LDA gives the (110) surface of HfTiMoCu (P4mm) (9.1 Å film) a vacuum work function of 4.58 eV.

PET-MAD-S 1.6 (machine-learned potential) gives a neutral Sb_{Te} center (site 8 of 9) in a sheet of Bi2Sb2Sc2Te9 (30-atom cell, chemical potentials of the pure elements) a defect formation enthalpy ΔHf of 0.70 eV.